Calculated properties

Within r2SCAN on HSE06 geometries, In on Si's site next to Zn on Si's site in diamond cubic Si [Fd-3m] (charge 0, spin 1/2, about Cs symmetry, nucleus: Si with 4 Si at 2.36 to 2.37 Å, 3.82 Å from the atom with the most spin, mean of 2 alike) (remark: the cell is far too small for this state; the isotropic part lacks core polarization) is found to have a ²⁹Si isotropic hf coupling (A$_{xx}$ + A$_{yy}$ + A$_{zz}$)/3 of -6.18 MHz and an axial spin-dipolar term b of the ²⁹Si A-tensor (A∥ = a$_{iso}$ + 2b) of -2.36 MHz.
Within HSE, an oxygen–silicon divacancy (Va$_\text{O}$–Va$_\text{Si}$) in sinoite (Si$_{2}$N$_{2}$O) (charge 0, spin 1, about C1 symmetry, nucleus: Si with 1 O at 1.63 Å and 3 N at 1.69 to 1.74 Å, 1.69 Å from the atom with the most spin, the higher in isotropic coupling's size of 2 such) (remark: the ground state is unsure; the isotropic part lacks core polarization) is found to have a ²⁹Si isotropic hf coupling (A$_{xx}$ + A$_{yy}$ + A$_{zz}$)/3 of 15.6 MHz and an axial spin-dipolar term b of the ²⁹Si A-tensor (A∥ = a$_{iso}$ + 2b) of -1.04 MHz.
Within PBEsol on HSE06 geometries, a vacancy of C next to interstitial H in 3C-SiC [F-43m] (3C polytype, charge 0, spin 1/2, about C2v symmetry, nucleus: Si with 3 C at 1.88 to 1.97 Å, 3.18 Å from the atom with the most spin, mean of 2 alike) (remark: another electronic state than HSE06's; the isotropic part lacks core polarization) is found to have a ²⁹Si isotropic hf coupling (A$_{xx}$ + A$_{yy}$ + A$_{zz}$)/3 of -0.30 MHz and an axial spin-dipolar term b of the ²⁹Si A-tensor (A∥ = a$_{iso}$ + 2b) of -1.14 MHz.
Within DD-PBE0 on HSE06 geometries, the aluminum–oxygen complex (Al$_\text{Si}$–O$_\text{i}$) in β-Si$_{3}$N$_{4}$ (charge 0, spin 1/2, about C1 symmetry, nucleus: Si with 4 N at 1.72 to 1.74 Å, 3.07 Å from the atom with the most spin) (remark: the isotropic part lacks core polarization) is found to have a ²⁹Si isotropic hf coupling (A$_{xx}$ + A$_{yy}$ + A$_{zz}$)/3 of 12.5 MHz and an axial spin-dipolar term b of the ²⁹Si A-tensor (A∥ = a$_{iso}$ + 2b) of -0.32 MHz.
A gallium substitutional on silicon in α-quartz SiO$_{2}$ (charge 0, spin 1/2, about C1 symmetry, nucleus: Si with 4 O at 1.60 to 1.62 Å, 4.06 Å from the atom with the most spin) was studied in HSE (remark: HSE06, which gave the structure, may spread the hole too far; the isotropic part lacks core polarization), where its ²⁹Si isotropic hf coupling (A$_{xx}$ + A$_{yy}$ + A$_{zz}$)/3 equals 1.77 MHz and its axial spin-dipolar term b of the ²⁹Si A-tensor (A∥ = a$_{iso}$ + 2b) equals -0.38 MHz.